Calculated properties

* MgH₄ZnO₄ in No. 10: MACE-MPA-0+D3(BJ) (machine-learned potential) average volume per atom 8.1 Å³ per atom
* ordered In₀.₅Ga₀.₅Se in No. 160, 2D sheet, 1-layer slab: PBE+D3(BJ) (remark: doubtful) EA 4.45 eV